Task: estimate the rVV10 result for monoclinic MnTi2S6 (#12).
Answer: density of states within about 0.4 eV of the Fermi level 0.275 states/eV per atom, spin polarisation near the Fermi level -19.87 % and largest spin moment on one atom 2.728 μB

Q: What does PBEsol give for an antimony-on-selenium substitution (next to 2 Hf and 1 V) in a sheet of VHfS2Se2 (1/12 substitution)?
A: The density of states within about 0.4 eV of the Fermi level is 0.477 states/eV per atom, the spin polarisation near the Fermi level is 63.56 %, the net spin moment of the cell is 8.994 μB and the largest spin moment on one atom is 1.397 μB.

Q: What does PBEsol give for a neutral niobium antisite on the platinum site (site 4 of 4) in tetragonal Pt9NbZr2 (#123) (periodic cell with 24 atoms) (remark: doubtful: the average over energy may be far from the value at the Fermi level itself, and can even change the other way)?
A: The density of states within about 0.4 eV of the Fermi level is 0.421 states/eV per atom.

Task: estimate the r2SCAN result for a bromine-on-tellurium substitution (next to 2 Mo and 1 Re) in orthorhombic ReVMo2Te8 (#25) (12.5% Br doping).
Answer: density of states within about 0.4 eV of the Fermi level 0.342 states/eV per atom, spin polarisation near the Fermi level -20.98 % and largest spin moment on one atom 1.238 μB

Q: What does AM05 give for Ta substituting for Cu in Au3Cu (Pm-3m) (1 in 8)?
A: The density of states within about 0.4 eV of the Fermi level is 0.424 states/eV per atom.

Q: What does HSE03 give for monoclinic Al4Fe3 (#12)?
A: The density of states within about 0.4 eV of the Fermi level is 0.244 states/eV per atom, the spin polarisation near the Fermi level is -22.91 % and the largest spin moment on one atom is 2.637 μB.

Task: estimate the HSE06 result for Ga substituting for Sn in Ca3Al4Sn2 (P31m) (1 in 6).
Answer: density of states within about 0.4 eV of the Fermi level 0.276 states/eV per atom

Q: What does r2SCAN give for NaHf3O6 (Cm)?
A: The density of states within about 0.4 eV of the Fermi level is 0.303 states/eV per atom.

Q: What does HSE06 give for monoclinic AuSrSbSe3 (#11)?
A: The density of states within about 0.4 eV of the Fermi level is 0.069 states/eV per atom.

Q: What does r2SCAN+SOC give for orthorhombic TcTlCsFCl5 (#44) (remark: doubtful: the average over energy may be far from the value at the Fermi level itself, and can even change the other way)?
A: The density of states within about 0.4 eV of the Fermi level is 0.859 states/eV per atom.

Task: estimate the HSEsol result for triclinic BiSn5Cu5Au (#1).
Answer: density of states within about 0.4 eV of the Fermi level 0.324 states/eV per atom

Q: What does PBEsol give for a neutral selenium antisite on the silver site (site 1 of 2) in tetragonal AlCuAg2Se4 (#82) (periodic cell with 32 atoms)?
A: The density of states within about 0.4 eV of the Fermi level is 0.533 states/eV per atom.